Compound & Symmetry & System & measured & Method & Remark & Result \\
\hline
unsupported 8-cation-layer (011) slab cleaved from ferroelectric o-HfO2 (Pca21) & - & polarization along c, per 37 Å² cell: 3 H2O on each side, 1 H⁺ removed from the positive side and added to the negative side & - & one-shot HSE06 on r2SCAN+rVV10 orbitals and geometries & not checked against measurements; the bare film is only metastable & energy change per cell on H2O uptake, relative to the bare film (negative if favourable) -8.370 eV \\
bare (110) surface of NiAl & - & ordered monolayer of the alcohol C8H18O (R-OH → RO* + ½ H2, R = octyl), Γ = 3.46 molecules nm⁻², 2/cell & - & BEEF-vdW on rev-vdW-DF2 geometries & not checked against measurements & energy of reaction per attached molecule starting from the unfunctionalised substrate and the gas (negative if downhill) -1.24 eV; work function of the unfunctionalized surface 4.89 eV \\
an O vacancy holding two H in amorphous In-Ga oxide (In:Ga = 1:5) & - & mean over sites & - & HSE06 + transition-state theory with r2SCAN prefactors & a learned potential made the glass; not checked against measurements & log10 of the rate per second for two H on metal sites converting to one H on metal and a hydroxyl, lowest-barrier path, charge 0, at 100 °C -1.0; log10 of the rate per second for two H on metal sites converting to one H on metal and a hydroxyl, lowest-barrier path, charge 0, at 250 °C 3.0; log10 of the rate per second for two H on metal sites converting to one H on metal and a hydroxyl, lowest-barrier path, charge 0, at 400 °C 5.3 \\
Ge/Zn(0001) (single adatom) & - & - & - & transition-state theory on r2SCAN+rVV10 & this method missed its lab check on barriers; only a scale, as the barrier is under 3 kT & adatom hop rate per path along the easy diffusion direction at 250 °C 2.1e+11 s⁻¹; adatom hop rate per path along the easy diffusion direction at 400 °C 3.7e+11 s⁻¹ \\
SiI2CH3* dissociation to SiICH3* + I* on the Ti5Si3(0001) surface exposing both Si and Ti & - & - & - & RPBE//rev-vdW-DF2 & not checked against measurements; the program warned about an electronic state & ΔE of reaction with adsorbates at infinite separation -1.12 eV \\
Pt(354) surface & Fm-3m & unreconstructed (111) vicinal & Pt (Fm-3m): mean surface energy = 2.28 J/m² (solid at melting point) & PBEsol & not checked against measurements & surface energy σ 2.02 J/m² \\
tantalum nitride TaN & P-6m2 & free-standing (0001) slab, 0.72 nm thick,, 5 atomic layers, Ta-terminated on both sides, ordered F adlayer of 6.7 atoms/nm² on the top surface, T = 300 K, transport along [11-20] & - & PBEsol on rescaled r2SCAN geometries & not checked against measurements; functionals differ widely on its moments & ballistic conductance per unit width G/W 4.58 G₀/nm; ballistic conductance per unit cross-sectional area 0.494 ×10¹⁵ S/m²; ballistic G/A as a fraction of the bulk value 10.6; conductivity ratio σ/σ_bulk assuming equal, constant relaxation times 9.39; ballistic conductance relative to the clean film along the same crystal direction 0.556 \\
Si at the Σ13 (510)[001] symmetric tilt grain boundary in fcc Al & - & substituting for Al, 2.46 solute atoms per nm² & - & r2SCAN + Landauer transport & this method missed its lab check on pure metals' clean boundaries; may not be converged & increase in resistance-area product over the clean boundary -0.016 fΩ m²; specific resistance (resistance × area) 0.282 fΩ m²; mean electron reflection probability 29.1 %; Landauer–Büttiker conductance per unit area 1.033 ×10¹⁵ S/m² \\
elementary step Co(CH3N(CH3)CH2CHN(CH3)CH3)Cl2* → CoCl2* + CH3N(CH3)CH2CHN(CH3)CH3* over the Co(0001) slab & - & - & - & optB88-vdW//rev-vdW-DF2 & the same calculation in rev-vdW-DF2 missed its lab check & intrinsic activation energy of the surface step, from the adsorbed reactant 0.10 eV \\
one scandium atom on an unsupported 1T-HfS2 monolayer with two sulfur vacancies, one on each side, at the closest possible distance & - & - & - & HSE06+rVV10 on r2SCAN+rVV10 geometries & the same calculation in r2SCAN+rVV10 missed its lab check; a site away from the opening is lower & −ΔE_ads at the most stable site, relative to the free atom 4.41 eV; ΔE_min (ref. adatom on pristine sheet) -0.58 eV \\
clean (001) surface of InAs in the β2(2×4) structure & - & reaction Ga(CH3)3(g) → Ga(CH3)2* + CH3* (dissociative adsorption) at the two atoms of one dimer (bare As and bare As), top dimer, 2.96 nm² surface cell & - & HSE06-D3(BJ)//r2SCAN+rVV10 & r2SCAN+rVV10 missed its lab check on barriers & activation barrier relative to the adsorbed state 1.31 eV; transition-state energy relative to the separated reactants 0.47 eV; reverse barrier height E_b,rev 1.99 eV; energetic span of the reaction path (largest rise from any state to a later one) 1.31 eV \\
gas-phase reaction Hf(CH3O)(MeCp)2(CH3) + SiH3OSiOSiH3 → Hf(Si(CH3)(OSiH3)2)(CH3O)(MeCp)2 & - & second reactant: a molecular model of a twofold Si, which is a silylene; surface modeled: silica & - & ωB97X-D3(BJ) & - & ΔS‡ (298 K, 1 bar, singlet path, vs. separated reactants) -211.5 J/(mol K); ZPE(TS) − ΣZPE(isolated reactants) for the singlet path 5.2 kJ mol⁻¹ \\
diamond-cubic Ge & Fd-3m & Ta_Ge defect, 1×10²⁰ cm⁻³ defects in the +1 charge state, Ta displaced on relaxation into an interstitial–vacancy-like pair, without phonon–carrier scattering & - & HSE06 (partly with r2SCAN force constants) + T-matrix and Boltzmann transport & the same calculation in r2SCAN missed its lab check on dopants that give free carriers; from a small supercell, whose images affect the defect strongly & κ_ph at T = 200 K 41.6 W/m·K; κ_ph at T = 400 K 24.5 W/m·K; κ_ph at T = 600 K 18.0 W/m·K \\
gaseous GaH3(SMe2) & - & name: (dimethyl sulfide)trihydridogallium & - & binary-encounter-Bethe (BEB) theory on G0W0 levels//ωB97X-D3(BJ) & this method missed its lab check & peak electron-impact total ionization cross section (TICS) 14.5 Å² \\
β-Si3N4(0001) surface with 6.0 NH2/nm² and 6.0 NH/nm² & - & reaction N-H* + Al(OMe)3 → N-Al(OMe)2* + MeOH (first ligand exchange), periodic cell with a 1.50 nm² cross section & - & RPBE//r2SCAN+rVV10 & r2SCAN+rVV10 missed its lab check on barriers; a higher saddle may lie on the way; a lower path may exist & energy barrier relative to the adsorbed reactants 2.22 eV; transition-state energy relative to the separated reactants 1.34 eV; reverse activation energy relative to the adsorbed products 0.67 eV \\
V_O + H near the Al2O3/GaN(0001) interface & - & 4.8 Å inside the a-Al2O3 layer, measured from interface 1 with the Ga-face (0001) of GaN & - & HSE06 & one site in one model; one charge is only metastable; the glass itself may hold the carrier; this method missed its lab check & +1/0 trap level above the GaN valence band edge 3.89 eV \\
amorphous HfO2 capacitor with TiN(111) electrodes and 5.2 excess O atoms per nm² & - & Hf atom (bonded to 6 O at 2.08 to 2.22 Å; 2.9 Å into the amorphous HfO2 from the electrode's outer plane) in a stack & - & r2SCAN ΔSCF & atoms' shifts narrowly missed their lab check; one small model of the interface; the stack has a lower, rebuilt form; a final state screened by an electron from the metal, up to 1 eV under the poorly screened one; the oxide's binding energies are probably too high & ΔE_B(Hf 4f) relative to HfF4 vapor (solid referred to the Fermi level, vapor to the vacuum level) -8.23 eV \\
gaseous SiH3(SiMe3) & - & name: (trimethylsilyl)silane & - & binary-encounter-Bethe (BEB) theory on G0W0 levels//ωB97X-D3(BJ) & not checked against measurements & position of the maximum in the electron ionisation cross-section 64 eV \\
diffusion of the interstitial H along the coincidence interface of Si-terminated CoSi2(111) with Ru(0001) & - & commensurate 7:13 supercell, rotated 5.2°, with Ru strained 2%/2% & - & r2SCAN & this method missed its lab check; an idealized interface & E_segr vs the same defect in bulk CoSi2 (<0 = bound) -0.80 eV \\
initially bare Au(100), after adsorbing 8.9 H per nm² & - & reaction H(g) → H(surface), 1.34 nm² cell & - & r2SCAN+rVV10 & this method missed its lab check & integral reaction energy at this coverage, averaged from zero coverage -2.31 eV \\
bare GaAs(001)-c(4×4) (β structure) & - & reaction NH2N(CH3)2(g) → NH2* + N(CH3)2* (dissociative adsorption) at the two atoms of one dimer (bare As and bare As), central dimer of the block, 1.28 nm² surface cell & - & rev-vdW-DF2//r2SCAN+rVV10 & not checked against measurements; other bonds change too & reaction energy from separated reactants to product -0.03 eV \\
N diffusion along the Σ3 (110) twist grain boundary in bcc Mo & - & - & - & r2SCAN & this method missed its lab check & diffusion activation energy along [1-12], including any defect formation 1.66 eV; diffusion activation energy along [1-1-1], including any defect formation 1.69 eV; minimum activation energy over directions, referenced to bulk diffusion 0.87 eV; ΔQ + E_seg for the direction of lowest activation energy, with ΔQ = Q_gb − Q_bulk -0.50 eV \\
splitting of the silicon model compound SiH(SiH3)F-SiH3 at the Si-Si bond by the NH2O⁻ anion in water & - & 1 M etchant, 3 more waters treated explicitly, associative channel & - & ωB97M-V/SMD//B3LYP-D4 & this method missed its lab check; in ωB97M-V/SMD it lies below a neighboring minimum, so is no barrier from that side & relative Gibbs energy of TS4 (hydrogen transfer, 25 °C, separated reactants taken as zero) 8.7 kJ mol⁻¹ \\
unsupported (111) thin film of fluorite-structured CeO2 (Fm-3m) with 5 cation layers & - & bare slab subjected to a biaxial strain of +2% & - & one-shot HSE06 on r2SCAN+rVV10 orbitals and geometries & not checked against measurements; one-shot gaps come out too wide in this compound; the k-mesh can miss a band edge & electron affinity measured from the bulk E_C to the mean of the two surface vacuum levels 2.68 eV \\
S substituting for Si at the metastable form of the coincidence interface of tetragonal MoSi2(110) with O-terminated α-quartz SiO2(0001) & - & one solute atom per 1.59 nm², matched at 9:7 surface cells, rotated by 19°, SiO2 strained by 4.4% and 4% & - & r2SCAN & not checked against measurements; an idealized interface, with no sites tried inside the SiO2; the partner has distorted; the clean interface may be only metastable; the host has moments that may be an artifact & minimum segregation energy over all sites, relative to a substitutional site in bulk MoSi2 (negative if bound) -2.49 eV \\
Rh(111) (clean surface) & - & C atom (in a molecule with no bond to the surface; bonded to H, N and 2 C; one of 2 alike) of intact adsorbed SiH3(NiPr2), coverage 1.01 × 10¹⁴ cm⁻² & - & RPBE ΔSCF on r2SCAN+rVV10 geometries & not checked against measurements; at best metastable, as a reacted form is lower & core-level C 1s binding-energy shift (relative to C bonded to H, N and 2 C in gaseous SiH3(NiPr2), after adding the adsorbate-free surface's work function) -1.27 eV \\
cubic BAs & - & Mn_B defect, μ_tot(q = +1) = 3 μB, μ_tot(q = 0) = 4 μB & - & DD-r2SCAN & may be a broken-symmetry spin state & ΔQ in the one-dimensional configuration coordinate diagram (+1/0) 1.21 amu^½ Å; largest atomic displacement between the +1 and 0 charge states 0.05 Å \\
4H-SiC & - & C_Si–P_Si complex, both on k sites of Si, spin moment 1 μB in charge state 0 and 0 μB in charge state -1 & - & HSE06 + one-dimensional multiphonon theory & one charge is never the lowest (negative U); from an extrapolated curve; other routes probably dominate; such values missed their lab check badly, and real capture can be far faster & hole capture cross section by direct multiphonon emission at 300 K for the defect in charge state -1 4.5e-22 cm²; hole capture cross section by direct multiphonon emission at 150 K for the defect in charge state -1 2.7e-22 cm²; hole capture cross section by direct multiphonon emission at 450 K for the defect in charge state -1 1.7e-21 cm²; direct multiphonon rate coefficient for hole capture at T = 300 K into the defect with initial charge q = -1 4.1e-15 cm³/s; thermal activation energy of σ_p near 300 K, hole capture by the defect in charge state -1 0.06 eV \\
Ru(acac)2(CO)2 adsorbed on Ru(0001) precovered with 15.7 Zn per nm² & - & 1.59 nm² cell, acac: acetylacetonate & - & optB88-vdW//rev-vdW-DF2 & the same calculation in rev-vdW-DF2 missed its lab check on clean surfaces; it binds differently on the clean surface & change in adsorption energy relative to the clean surface (positive = weaker binding) 2.08 eV \\
non-crystalline TiO2 & - & one N2 molecule, at the transition state in the bottleneck of one simulation cell, centered 1.57 Å from the nearest atom of the unperturbed glass, shortest contact N···O 2.17 Å & - & r2SCAN+rVV10 & a learned potential made the glass; bonds of the glass change; the gas only turns or shifts at the saddle; the barrier is only a lower bound for its path; a lower path may be missing & total Bader charge of the molecule -0.17 e; bond distance within the molecule 1.123 Å; max. glass-atom displacement 1.02 Å; strain energy of the glass network 2.17 eV; residual strain energy after gas removal 0.03 eV \\
amorphous InGaZnO_x (In/Ga/Zn molar ratio 10/1/1) & - & In atom (neighbours O at 2.11, 2.13, 2.16 and 2.22 Å; nearest metal In at 3.13 Å; 1.75 Å from the defect) with the most spin in its sphere at an O vacancy (charge +1; the missing O was bonded to 2 In and 1 Ga; nearest metals In at 1.8 Å, In at 2.2 Å, Ga at 2.8 Å, In at 3.2 Å and In at 3.5 Å) & - & LAK on r2SCAN geometries & a learned potential made the glass; it may ionize in a larger cell; this form is never the stable one in HSE06 & local s spin magnetization inside the PAW sphere 0.150 electrons; atomic p spin population (PAW sphere) 0.095 electrons; spin-up minus spin-down d occupation in the atom's PAW sphere -0.001 electrons \\
an O vacancy near the interface of SiO2 on Si(001) (model 3) & - & 0.1 Å into the amorphous SiO2 from interface 1, total charge 0, reaction: Si-Si + NH3 → Si-NH2 + H-Si & - & r2SCAN+rVV10 & one path at one site in one model; the bonds that change differ from those named; not checked against measurements & initial-state energy, E_IS, with the lone neutral site and NH3 in the gas phase as the energy zero 0.08 eV; TS energy referenced to the separated reactants, neutral site and gas-phase NH3 1.71 eV; energy change from the isolated neutral site and gaseous NH3 to the final state -0.28 eV \\